Within r²SCAN, LaScHfIr2 (space group I-4m2) is found to have a mean Bader basin volume (La) of 22.9 Å³, a mean Bader basin volume (Sc) of 11.1 Å³, a mean Bader basin volume (Hf) of 16.0 Å³ and a mean Bader basin volume (Ir) of 30.6 Å³.
Within r²SCAN, La3RhAg (space group P-1) is found to have a nearest neighbours (La–Rh) of 2.74 Å and a nearest neighbours (Ag–Ag) of 2.93 Å.
Within r²SCAN, Pd4PtSn (space group Cmmm) is found to have an electrons per atom (filled shells, Pd 4d) of 9.3, a band centre from the Fermi level (filled shells, Pd 4d) of -2.66 eV, an electrons per atom (filled shells, Pt 5d) of 9.1, a band centre from the Fermi level (filled shells, Pt 5d) of -3.03 eV, an electrons per atom (filled shells, Sn 5s) of 1.3 and a band centre from the Fermi level (filled shells, Sn 5s) of -8.25 eV.
Within r2SCAN+U, Hg3UTe2Br6 (space group C2/m) is found to have an effective density of valence states at 300 K of 1.5e+20 per cm³, a distance to the next valence band of its spin of 0.00 eV and a distance to the valence top of the other spin of 0.40 eV.
RbCrV2O7 (space group P2/c) was studied in r2SCAN+U, where its bulk modulus equals 70 GPa.
Within r²SCAN, HfPt5Ge (space group P4/mmm) is found to have a nearest neighbours (Pt–Ge) of 2.54 Å, a nearest neighbours (Hf–Pt) of 2.82 Å and a nearest neighbours (Pt–Pt) of 2.82 Å.
NdCu3Ru4O12 (space group Im-3) was studied in HSE (remark: 4f levels left out), where its theoretical gap of one spin equals 2.70 eV.
Within r²SCAN, SbP4O12 (space group P-1) is found to have an electron density of states mass of 2.4 m_e, an effective density of conduction states at 300 K of 9.3e+19 per cm³, a distance to the next conduction band of 1.89 eV, a hole mass of 13 m_e, a hole density of states mass of 13 m_e and an effective density of valence states at 300 K of 1.1e+21 per cm³.